Simulation summary

compound & symmetry & method & G-modulus [GPa] & Young's modulus [GPa] \\
\hline
orthorhombic NaAg7Cr8Hf8S32 & Fmm2 & DFT-r2SCAN & 27 & 72 \\
tetragonal Sr5Cd3 & I4/mcm & DFT-r2SCAN & 8 & 21 \\
AgSbSe & Pnma & DFT-r2SCAN & 11 & 31 \\
Na2ICl & R-3m & r²SCAN+rVV10 & 14 & 34 \\
tetragonal FeCoPd6 & P4/mmm & DFT-r2SCAN & 64 & 171 \\
trigonal In2Te & P-3m1 & r²SCAN+rVV10 & 12 & 31 \\
triclinic Rb2Te3O7 & P-1 & DFT-r2SCAN & 11 & 27 \\
trigonal Sr2PdIn6 & P-3m1 & DFT-r2SCAN & 17 & 45 \\